{"compound": "tetragonal TiNbCuRuAl₄", "space_group": "P4̄m2, no. 115", "system": "2:2 superlattice", "method": "PET-OMAD-S (machine-learned potential)", "single-crystal elastic constant C44 [GPa]": 35.32}
{"compound": "TiSe2", "system": "sheet", "method": "PBE+D3(BJ)", "a-axis lattice constant [Å]": 3.480, "avg. NN distance rNN [Å]": 2.549, "distance between the outermost atomic planes [Å]": 3.137}
{"compound": "HgZnSeS", "space_group": "R3m", "system": "1 + 1 superlattice", "method": "PBE", "highest Gamma-point phonon wavenumber of the calculated cell [1/cm]": 253.2}
{"compound": "tetragonal Hf₂GeSiS₂", "space_group": "P4̄m2, no. 115", "method": "PET-OMat-S (machine-learned potential)", "compression modulus [GPa]": 128}
{"compound": "Ga2TeSe", "system": "sheet, two layers, parallel, Te over Se", "method": "PBE+D3(BJ)", "a-axis lattice constant [Å]": 3.929, "avg. NN distance rNN [Å]": 2.518, "distance between the outermost atomic planes [Å]": 13.78, "distance between the centres of the two layers [Å]": 8.861}
{"compound": "trigonal Mg₂LiAu", "space_group": "P3̄m1, no. 164", "system": "3:3 superlattice", "method": "SevenNet-l3i5 (machine-learned potential)", "average volume per atom [Å³ per atom]": 18.7}
{"compound": "WS₂ (tungsten(IV) sulfide)", "system": "freestanding sheet, bilayer, one layer rotated by 180°, S at the hollow site", "method": "LDA", "electron affinity (EA) [eV]": 3.75}
{"compound": "tetragonal Li₄TiS₄", "space_group": "I4̄2m, no. 121", "method": "PBE", "average volume per atom [Å³ per atom]": 20.9}
{"compound": "zinc-blende aluminum monophosphide", "space_group": "F4̄3m, no. 216", "method": "PBEsol", "electron effective mass [m_e]": 0.32}
{"compound": "marcasite-type osmium diphosphide", "space_group": "Pnnm, no. 58", "method": "LDA", "remark": "doubtful", "harmonic average of the effective mass of holes over crystal directions [m_e]": 0.979}
{"compound": "Bi2Se2Te", "system": "sheet, two layers, turned 180°, Se over Te", "method": "LAK", "ionisation energy [eV]": 5.71}
{"compound": "tetragonal CdZnTe₂", "space_group": "I4̄2d, no. 122", "method": "PET-OMat-S (machine-learned potential)", "average volume per atom [Å³ per atom]": 32.8}